Calculated properties

tetragonal La4AgGa (space group P4/mcc), Ca_{La}, 1 in 16
functional: DFT (r2SCAN)
energy of substitution: 0.09 eV

hexagonal In3BN4 (space group P63mc), P_{N} (site 1 of 2), 1 in 16
functional: DFT (r2SCAN)
energy of substitution: 1.17 eV

rock-salt indium(III) arsenide, N_{As}, 1 in 16
functional: hybrid DFT (HSE06)
remark: doubtful: it includes the strain energy of another functional's geometry
energy of substitution: 1.46 eV

rhombohedral Ca3ZnO (space group R-3m), Cl_{O}, 1 in 7
functional: DFT (PBEsol)
energy of substitution: 3.48 eV

orthorhombic ordered CdS0.25Se0.75 (space group Pmm2), Cl_{S}, 1 in 4
functional: PBEsol+D3
remark: doubtful: it includes the strain energy of another functional's geometry
energy of substitution: 0.71 eV

Ta2GaC MAX phase (space group P63/mmc), As_{Ga}, 1 in 8
functional: DFT (PBEsol)
remark: doubtful
energy of substitution: 0.41 eV

CaCd2 (space group P63/mmc), W substituting for Ca, 1 in 12
functional: PET-OMAD-S (machine-learned potential)
energy of substitution: 5.01 eV

trigonal Cu2In3 (space group P-3m1), Sn_{In} (11-fold site), 1 in 18
functional: r2SCAN+D3(BJ)
energy of substitution: 0.33 eV